| compound | space group | system | functional | result |
|---|---|---|---|---|
| tetragonal YC2 | I4/mmm | - | r²SCAN+SOC | N(E) within ~0.4 eV of E_F 0.246 states/eV per atom |
| rhombohedral CdZn2S3 | R3m, #160 | Zn-site Hg (site 1 of 2), 1 in every 8 substituted | r²SCAN+D3(BJ) | substitutional energy 1.55 eV |
| monoclinic FrRbK2Br3Cl | Pm, #6 | - | PBEsol | shear modulus (VRH average) 7.12 GPa; Young's modulus (Voigt–Reuss–Hill average) 18.36 GPa; highest zone-center phonon frequency of the computed cell 130.0 cm⁻¹; ΔE_mix vs. P2/m FrRbK2Cl4 and P2/m FrRbK2Br4 1.560 meV per atom; isotropic Poisson ratio (VRH) 0.289; polycrystalline longitudinal sound velocity 2.596 km/s |
| (1 1 0)-oriented cubic TaRuCoZn surface | F-43m, #216 | 12.7 Å thick film | PBEsol | surface energy per unit area 2.67 J m-2 |